DFT results

## diffusion of the pair of substitutional Sn and a vacancy on Si sites along the (211) twin boundary in C11b MoSi2
r2SCAN meta-GGA results
remark: not checked against measurements; may be too low, as the bulk's cell is small
E_segr vs the same defect in bulk MoSi₂ (<0 = bound): -2.36 eV

## diffusion of the Mo vacancy along the coincidence interface of tetragonal MoSi2(110) with N-terminated TiN(111), domain-matched at 4:9 surface unit cells, 0.1° twist, TiN carrying strains of 0.9% and 0.6%
GGA-PBEsol results
remark: the same calculation in r2SCAN missed its lab check; an idealized interface; not relaxed in its magnetic state
E_segr vs the same defect in bulk MoSi₂ (<0 = bound): -2.48 eV